Calculated properties

Task: estimate the ωB97X-D3(BJ) result for the gas-phase reaction Ru(chd)(CO)2 + Si(OH)2(OSiH3)2 → RuH(OSi(OH)(OSiH3)2)(chd)(CO)2 (second reactant: a molecular model of a geminal silanol; surface modeled: silica; chd: 1,3-cyclohexadiene) (remark: the new group bends back onto the metal, which a surface may not allow).
Answer: distance in the product between the formerly bonded H and O atoms 2.59 Å, H-O Mayer BO (cleaved bond, product) 0.00, product Ru-H bond length (bond formed by the reaction) 1.57 Å, Ru-H Mayer BO (bond formed, product) 0.85, product Ru-O bond length (bond formed by the reaction) 2.07 Å and Ru-O Mayer BO (bond formed, product) 0.48

Q: What does RPBE give for diffusive transport of chlorine along the Σ3[1-10](112) symmetric tilt GB in tungsten (bcc) (remark: the same calculation in r2SCAN missed its lab check; may depend on the cell's width)?
A: The Cl_W–V_W pair migration barrier along [1-10] is 2.80 eV.

Q: What does transition-state theory on r2SCAN+rVV10 give for the reaction N-TiF3* + NH3 → N-TiF2(NH2)* + HF (co-reactant's ligand exchange; following N-H* + TiF4 → N-TiF3* + HF; the grafted Ti is bonded to one N of the surface) on TiN(111) capped by a complete NH layer occupying the next N layer's sites (slab model with a 0.93 nm² lateral cell) (remark: this method missed its lab check on barriers; the products lie above the transition state)?
A: The log10 of the surface reaction rate constant in s⁻¹, starting from the adsorbed state, at 300 °C is 2.3 and the log10 of the surface reaction rate constant in s⁻¹, starting from the adsorbed state, at 400 °C is 3.8.

Task: estimate the PBEsol on HSE06 geometries result for Sc on Hf's site next to interstitial Cu in monoclinic HfO2 (P21/c) (charge -1, spin 1/2, about C1 symmetry, nucleus: O with 4 Hf at 2.09 to 2.30 Å and 1 Cu at 2.27 Å, 2.27 Å from the atom with the most spin) (remark: this charge is never the stable one).
Answer: isotropic hyperfine parameter a for ¹⁷O -45.6 MHz, anisotropic ¹⁷O hyperfine coupling constant b (A∥ = a + 2b) -10.4 MHz, ¹⁷O quadrupole coupling constant 1.17 MHz and Voronoi atomic spin population ρ 0.078 electrons

Task: estimate the HISS result for an O dangling bond (backed by one Si) with Cl in place of the O near the interface of SiO2 on Si0.75Ge0.25(001) strained to Si (z = 5.4 Å into amorphous SiO2, with z = 0 at interface 1) (remark: one site in one model; not checked against measurements).
Answer: passivation reaction energy (negative if exothermic) exchanging atoms with Cl2 molecules and O2 molecules at a Fermi level at mid-gap of Si0.75Ge0.25 -0.36 eV

Task: estimate the DFT-r2SCAN result for an In atom (bonded to 6 O at 2.13 to 2.29 Å) in amorphous In-Ga-Zn oxide (In:Ga:Zn = 1:1:2) (defect-free, quenched sample 8) (remark: such values missed their lab check, which had only other elements; a learned potential made the glass).
Answer: ¹¹⁵In NQCC (C_Q) 139 MHz and EFG asymmetry parameter η 0.67

Q: What does LAK on r2SCAN+rVV10 geometries give for 2H-MoS2 (space group P63/mmc) with F replacing 1% of the S atoms (3.7×10²⁰ cm⁻³) (bulk layered, fixed cell of the undoped crystal (r2SCAN+rVV10), periodic neutral dopants, mirror-only m site, SOC excluded) (remark: not checked against measurements; another form is close in energy, and other methods may prefer it; other states lie between the host-like edges)?
A: The calculated HOMO–LUMO gap of the doped supercell over the sampled k-points is 0.851 eV.

Q: What does HSE06 + transition-state theory with r2SCAN prefactors give for interstitial H in amorphous In2O3 (in cells of 150 atoms) (150-atom supercell, sample 3) (remark: a learned potential made the glass; the activation energy is too high, to judge by measurements on In-Ga-Zn oxides)?
A: The base-10 logarithm of the defect diffusivity in cm²/s at 100 °C in the +1 charge state is -17.5, the base-10 logarithm of the defect diffusivity in cm²/s at 200 °C in the +1 charge state is -14.4, the base-10 logarithm of the defect diffusivity in cm²/s at 300 °C in the +1 charge state is -12.3 and the base-10 logarithm of the defect diffusivity in cm²/s at 400 °C in the +1 charge state is -10.9.

Q: What does HSE06+D3(BJ) give for an S vacancy near the interface of amorphous HfO2 on monolayer MoS2 (1.5 Å into the monolayer MoS2 from interface 1, at a site bonded to 3 Mo, Fermi level at the VBM of monolayer MoS2, against orthorhombic S8) (remark: one site in one model; not checked against measurements)?
A: The formation energy (q = +1) is 3.39 eV, the formation energy (q = 0) is 3.59 eV and the formation energy (q = -2) is 7.01 eV.

Q: What does DFT-PBEsol give for the band of the Hf-O stretch of O bonded to two Al and Hf (mixed with the Al-O stretch of O bonded to two Al and Hf; one mode per cell) at the reacting site before the step O-HfCl3* + H2O → O-HfCl2(OH)* + HCl (earlier: HfCl4 binds at O-H and loses Cl as HCl) on hydroxylated α-Al2O3(0001) slab bearing 15.3 bridging OH per square nanometer of surface (computational cell 1.4 nm² in area) (remark: not checked against measurements)?
A: The IR intensity per cell with the field normal to the surface is 110 km/mol.

Q: What does DFT-r2SCAN give for a Ga atom (bonded to 4 O; 3.55 Å from the defect) at interstitial H (charge -1; as H on metal; nearest metals Zn at 1.6 Å, Ga at 1.8 Å, Ga at 2.6 Å, Ga at 3.2 Å and In at 3.2 Å) in amorphous In-Ga-Zn-O (In:Ga:Zn = 1:2:1) (remark: such values missed their lab check; a learned potential made the glass; usually not the lowest form at this charge; includes a lasting rearrangement of the glass; the sign means little, as η is near 1)?
A: The NQCC C_Q for Ga-71 is -10.8 MHz and the EFG asymmetry parameter η is 1.

Q: What does a collision-limit estimate on ωB97M-V//PBE0-D3(BJ) give for the gas-phase reaction WOCl4(PH3) → WOCl4 + PH3 (remark: not checked against measurements; at the collision or kT/h limit)?
A: The log₁₀ of the upper-bound high-pressure-limit rate coefficient in s⁻¹ at 300 °C is 13.1.

Task: estimate the RPBE + transition-state theory with a kT/h prefactor result for the •Si≡C3 defect near the SiO2/4H-SiC(1-100) interface (0.2 Å into the 4H-SiC from interface 1, total charge 0, reaction: Si• + H2O → Si-OH + H) (remark: one path at one site in one model; not checked against measurements).
Answer: decadic logarithm of the forward rate constant in 1/s, corrected for zero-point energy, at 125 °C 0.0 and decadic logarithm of the forward rate constant in 1/s, corrected for zero-point energy, at 400 °C 5.5

Task: estimate the RPBE on r2SCAN geometries result for a knocked-on oxygen atom in ZnGaInO4 (layered, Ga/Zn-ordered structure, axes b < a < c, bonded to 3 In and 1 Zn, 182-atom cell at 0 K, kicked about 3° off [001], 60° from pointing at a bonded neighbour, on a line that passes 1.7 Å from the Zn atom 4.1 Å ahead, one trajectory after a recoil of 14.3 eV) (remark: not checked against measurements; may be off, as a trajectory didn't conserve energy well).
Answer: highest potential energy of any trajectory frame, referenced to the ideal crystal 10.86 eV

Task: estimate the r2SCAN+rVV10 result for the band of the bend of SiH bonded to three Si (4 modes per cell) at the reacting site after the step Ga(CH3)3(g) → Ga(CH3)2* + CH3* (at two bonded surface atoms (bare Si and bare Si)) on otherwise H-covered Si(110) (1.3 nm² cell) (remark: the product may have lower forms).
Answer: harmonic frequency ω of the band's lowest-frequency mode 614 cm⁻¹ and harmonic wavenumber of the highest mode in the band 637 cm⁻¹

Task: estimate the RPBE//r2SCAN+rVV10 result for the reaction Al* + 3 F* + 2 PEt3(g) → Al vacancy + AlF3(PEt3)2(g) at a top Al atom (originally bonded to 5 F) on α-AlF3(01-12) (CN = 5 site) (periodic surface cell, 1.92 nm² in area) (remark: not checked against measurements).
Answer: overall reaction energy, normalised to the number of atoms removed 1.69 eV

Q: What does HISS give for an N vacancy near the interface of SiO2 on polar Al0.25Ga0.75N surfaces (5.8-Å depth in Al0.25Ga0.75N relative to interface 2, (000-1) (N-polar) Al0.25Ga0.75N face adjoining SiO2, bonded to 2 Al plus 2 Ga atoms) (remark: one site in one model; includes a wider rearrangement of the stack; the same calculation in HSE06 missed its lab check)?
A: The effective electron correlation energy, U_eff, of the defect in charge state +1 is 2.69 eV and the effective electron correlation energy, U_eff, of the defect in charge state 0 is 0.12 eV.

Task: estimate the ωB97M-V//ωB97X-D3(BJ) result for the bimolecular gas-phase exchange InHF2 + BH3 → InH2F + BH2F (remark: not checked against measurements).
Answer: enthalpy change of the reaction at 298 K -96.1 kJ/mol, ΔG_rxn (100 °C, 1 bar) -99.1 kJ/mol, ΔG_rxn (200 °C, 1 bar) -99.8 kJ/mol, ΔG_rxn (300 °C, 1 bar) -100.3 kJ/mol and ΔG_rxn (400 °C, 1 bar) -100.9 kJ/mol

Task: estimate the PBEsol on HSE06 geometries result for the complex formed by Zr-site Nb and Zr-site Y in monoclinic ZrO2 (charge -1, spin 1/2, about C1 symmetry, nucleus: O with 1 Nb at 2.01 Å, 1 Zr at 2.02 Å and 1 Y at 2.19 Å, 2.01 Å from the atom with the most spin).
Answer: isotropic hyperfine parameter a for ¹⁷O 2.04 MHz, anisotropic ¹⁷O hyperfine coupling constant b (A∥ = a + 2b) -1.63 MHz, ¹⁷O quadrupole coupling constant 1.61 MHz and Voronoi atomic spin population ρ 0.011 electrons

Q: What does DFT-r2SCAN give for a Zn atom (bonded to 5 O; to 4 O without the defect; 2.52 Å from the defect) at an O vacancy holding two H (charge +2; as one H on metal and a hydroxyl; the missing O was bonded to 3 In and 1 Ga; nearest metals Ga at 1.8 Å, In at 2.2 Å, In at 2.5 Å, In at 2.8 Å and In at 3.6 Å) in amorphous In-Ga-Zn-O (In:Ga:Zn = 10:1:1) (remark: not checked against measurements; a learned potential made the glass; includes a lasting rearrangement of the glass; without the cell's charged background, about 0.2 eV higher per unit of positive charge; with the core hole its sign may differ)?
A: The Zn 1s XPS binding energy shift (initial-state approximation) referenced to the mean of all Zn sites in the defect-free film is -0.24 eV and the initial-state chemical shift of the Zn 1s XPS binding energy from the same atom's defect-free value is -0.28 eV.

Task: estimate the DFT-r2SCAN result for P diffusion along the coincidence interface of Cu(111) with bcc Ta(110) (14:10 surface unit cells, twist angle 10.2°, in-plane strain in Ta of 3.1% and -2.7%) (remark: this method missed its lab check; an idealized interface).
Answer: excess energy of P on a substitutional site over the most favorable P configuration there 0.00 eV, ΔE(P_Cu–V_Cu) vs. the lowest-energy P configuration there 0.17 eV and relative energy of the P interstitial or interstitialcy, referenced to the most stable P state there 0.12 eV

Q: What does detailed balance with unit sticking on r2SCAN+rVV10//rev-vdW-DF2 give for AlF2I on the Al-terminated (10-11) surface of Ni2Al3 (remark: the same calculation in rev-vdW-DF2 missed its lab check on binding energies)?
A: The log10 of the desorption rate constant in s⁻¹ at 200 °C is -12.9, the log10 of the desorption rate constant in s⁻¹ at 300 °C is -7.7 and the log10 of the desorption rate constant in s⁻¹ at 400 °C is -4.1.

Q: What does optB88-vdW//rev-vdW-DF2 give for the reaction of adsorbed MoO(OH)Cl2 with adsorbed H to form adsorbed MoOCl2 and adsorbed H2O on the Si-terminated (110) facet of Mo5Si3 (remark: the same calculation in rev-vdW-DF2 missed its lab check; a bond is so stretched that an adsorbate may be little more than its pieces; close to its periodic image, so may depend on the cell's size; the barrier may be far too high, as the path may not begin at the reactant's lowest pose; only an estimate, as no saddle converged)?
A: The Ea relative to separately adsorbed reactants is 1.97 eV.

Task: estimate the HISS result for interstitial O near the interface of amorphous HfO2 on amorphous In3GaZn2O8 (5.1 Å into the amorphous HfO2 from interface 1, bonded to 3 Hf + 1 O at charge +2, bonded to 3 Hf at charge -2) (remark: one site in one model; a metastable level in HSE06; the glass itself may hold the carrier; the defect moves or rebonds away from this site; a charge may be bound only by the small cell; the same calculation in HSE06 missed its lab check).
Answer: defect level (+2/+1) above EV of a-In3GaZn2O8 0.27 eV

Task: estimate the BEEF-vdW on rev-vdW-DF2 geometries result for an ordered monolayer of the phosphonic acid C12H27O3P (R-PO(OH)2 → RPO3H* + ½ H2, R = dodecyl) on clean Nb(110) (packing density 3.72 molecules/nm², 2 per supercell) (remark: not checked against measurements).
Answer: energy change per molecule on reaction of the gas with the uncoated surface (negative if energy is released) -3.47 eV and work function of the bare surface 4.68 eV

Q: What does rev-vdW-DF2 give for solid W(C9H14N2)(CO)5 (C9H14N2 has SMILES C=CCN1[C-]=[N+](CC=C)CC1) (molecular crystal, space group P21/c, 4 formula units per primitive cell) (remark: this method missed its lab check on differences between like compounds; this functional's sublimation energies depend on the pseudopotentials)?
A: The sublimation energy excluding zero-point and thermal contributions is 131.0 kJ/mol, the ΔH_sub(298 K) is 125.8 kJ/mol, the E_coh (relative to isolated molecules at the in-crystal geometry) is 135.2 kJ/mol and the single-molecule energy change on optimisation in vacuo from the solid-state geometry is -4.2 kJ/mol.

Task: estimate the DFT-r2SCAN result for a Ga atom (bonded to 4 O; 3.89 Å from the defect) at interstitial H (charge -1; as a hydroxyl; nearest metals Ga at 2.3 Å, Zn at 2.4 Å, Ga at 2.5 Å, Ga at 2.5 Å and Zn at 2.7 Å) in amorphous Ga-Zn mixed oxide with a molar Ga-to-Zn ratio of 2:1 (remark: such values missed their lab check; a learned potential made the glass; metals trap two of the electrons; includes a lasting rearrangement of the glass).
Answer: NQCC C_Q for Ga-71 -20.6 MHz and EFG asymmetry parameter η 0.63

Task: estimate the rev-vdW-DF2 result for an ordered monolayer of C6H6O (R-OH → RO* + H*, R = phenyl, H* on a surface anion) on clean rutile SnO2(110) (remark: this kind of calculation missed its lab check; sensitive to the slab's thickness).
Answer: grafting density σ with minimum energy per molecule (σ = 2.33, 3.11 or 4.66) 2.33 molecules/nm²

Task: estimate the r2SCAN + Landauer transport result for the Ti-doped Σ3 (112)[1-10] symmetric tilt grain boundary of fcc Rh (Rh-site substitution, solute areal density 1.41 nm⁻²) (remark: this method missed its lab check on pure metals' clean boundaries; may not be converged).
Answer: change in specific resistance relative to the clean grain boundary 0.044 fΩ m², RA product 0.412 fΩ m², average probability of electron reflection 48.8 % and G/A (Landauer) 1.185 ×10¹⁵ S/m²

Q: What does optB88-vdW//rev-vdW-DF2 give for the reaction Si3H8* + Cl* → SiH3SiH2SiH2* + HCl* on Si-terminated tetragonal MoSi2(112) precovered with 8.1 Cl per nm² (slab area 1.24 × 10⁻¹⁴ cm² per cell) (remark: the same calculation in rev-vdW-DF2 missed its lab check on clean surfaces' barriers; the surface itself rearranges; the layer has a lower arrangement that the search missed; the barrier may be too high, as the path starts above the reactants' lowest state; the layer rearranges into a higher form than its reference, and a lower one may exist; may include a further rebuilding of the surface)?
A: The Ea relative to separately adsorbed reactants is 2.25 eV.

Task: estimate the DFT-PBEsol result for grain boundary diffusion of H along the Σ5 (210)[001] symmetric tilt grain boundary in fcc Au (remark: the same calculation in r2SCAN missed its lab check).
Answer: Em of interstitial H along [001] 0.15 eV and Em of interstitial H along [1-20] 0.18 eV

Q: What does RPBE on r2SCAN geometries give for one impact of a neutral 15 eV Ar atom on amorphous SiO2 with Si-CH3 at a density of 4.1 nm⁻² (incident along the normal, aimed at a point 0.1 Å from the highest Si atom, on a line that passes 1.28 Å from H 1.7 Å above the top and 1.40 Å from C 0.8 Å above the top, slab at 0 K, at the moment of the greatest force on the projectile) (remark: not checked against measurements; one trajectory, not a mean; a learned potential made the glass)?
A: The E_pot relative to the resting slab plus the isolated projectile is 8.93 eV.